Simulation summary

crystal  space group  case  experimental value  method  remark  result
monoclinic HgI3PZn2  Pm, No. 6  -  -  r2SCAN0  -  theoretical band gap 3.4 eV
monoclinic mercury lead iodide (HgPb2I4)  C2/m, No. 12  -  -  HSE06  -  theoretical band gap 2.9 eV
tetragonal platinum nickel aluminum germanide (Pt2Ni4AlGe5)  I4/mmm, No. 139  -  -  PBEsol  -  lowest optical phonon at the zone centre (negative if imaginary) -32.14 cm⁻¹
wurtzite MgTe  P63mc, No. 186  +4.5% [11-20]/[1-100] shear strain  unstrained MgTe (β, wurtzite, P63mc): static permittivity 6.1  AM05  -  static dielectric constant 8
monoclinic lanthanum mercury hafnium antimonide (LaHgHfSb3)  P21/m, No. 11  -  -  r²SCAN  -  theoretical band gap 0.0 eV
Cd2Pb3S2Te3  R3m  on the lattice of Cd2Hg3S2Te3  -  PBEsol  without LO-TO splitting  highest zone-center phonon 261 cm⁻¹
tetragonal GaIn2NSb2  P-4m2, No. 115  -  -  PBEsol  -  lowest optical phonon at the zone centre (negative if imaginary) 23.45 cm⁻¹
K2HfH6  P-62m  +1.5% biaxial strain in the (0001) plane, other dimensions held  -  PBEsol  -  lowest optical phonon at the zone centre (negative if imaginary) 79.29 cm⁻¹; mean electronic relative permittivity 3.812; long-wavelength refractive index (mean over directions) 1.952; birefringence (extraordinary less ordinary index) 0.183
epsilon-OTi  -  +4.5% (0001) biaxial strain, out-of-plane dimension fixed  -  GFN1-xTB (tight binding)  without LO-TO splitting  highest zone-center phonon 399 cm⁻¹
monoclinic ordered Hf0.25Zr0.5Ti0.25O2  Pm, No. 6  +1% (001) biaxial strain  -  PBEsol  without LO-TO splitting  highest zone-center phonon 954 cm⁻¹
rhombohedral Br2Pb2Te  R-3m, No. 166  cell parameters taken from Pb2TeI2  -  DD-RSH-CAM  -  theoretical smallest direct gap 2.684 eV
orthorhombic La3In2 intermetallic  Immm, No. 71  -  -  PBEsol  -  volume 30 Å³ per atom
rhombohedral vanadium palladium carbide (V2Pd2C)  R-3m, No. 166  -  -  r2SCAN+D3(BJ)-ATM  -  volume 12 Å³ per atom
monoclinic ordered Hf0.5Ti0.5Se2  P2/m, No. 10  P = 4 GPa  -  r2SCAN+D3(BJ)  -  density of states within about 0.2 eV of the Fermi level 0.157 states/eV per atom
tetragonal copper oxide (CuO)  I41/a, No. 88  cell parameters taken from AgO  -  HSE06  -  theoretical band gap 0.7 eV
D022 Pd3V  -  -  -  GAM  -  density of states within about 0.2 eV of the Fermi level 1.127 states/eV per atom; mean Fermi velocity 2.512 10⁵ m/s; spin polarisation near the Fermi level 44.12 %; largest spin moment on one atom 1.896 μB